{"compound": "HfS3 (hafnium trisulfide)", "space_group": "P21/m, no. 11", "system": "Au dopant on a S site (Au_S) (site 1 of 3), 1 in 24", "method": "r²SCAN+D3(BJ)", "remark": "doubtful", "net spin moment of the cell [μB]": 0.333, "largest spin moment on one atom [μB]": 0.131}